First-principles data

crystal	symmetry	method	lowest optical phonon at the zone centre (negative if imaginary) [cm⁻¹]
NbCuNi6	Cmmm	HSE06	56.89